Relaxed structures from a DFT study of the gas-phase ligand exchange GeCl3CH2CH3 + Zn(C2H5)2 → GeCl2(CH2CH3)2 + Zn(C2H5)Cl

They can include metastable forms and fragments. Learned potentials proposed many of the starting structures.

The products' complex (6 C, 3 Cl, 1 Ge, 15 H and 1 Zn atoms, singlet), relaxed in ωB97X-D3(BJ):
26
pbc="F F F"
C -1.57 -2.225 0.414
H -1.099 -2.338 -0.575
H -0.804 -2.447 1.173
H -2.362 -2.984 0.501
C -2.138 -0.817 0.599
H -2.917 -0.595 -0.149
H -2.603 -0.696 1.592
Ge -0.803 0.572 0.437
Cl 2.309 2.9 -0.113
Cl 0.127 0.313 -1.51
Cl 0.792 0.099 1.829
Zn 2.667 0.786 -0.262
C 3.533 -0.956 -0.422
H 4.313 -0.892 -1.2
H 4.074 -1.127 0.527
C 2.595 -2.135 -0.708
H 1.802 -2.22 0.053
H 2.092 -2.029 -1.682
H 3.136 -3.097 -0.723
C -1.302 2.421 0.645
H -0.365 2.998 0.655
H -1.762 2.514 1.642
C -2.245 2.893 -0.464
H -2.523 3.947 -0.316
H -1.767 2.811 -1.452
H -3.178 2.306 -0.492
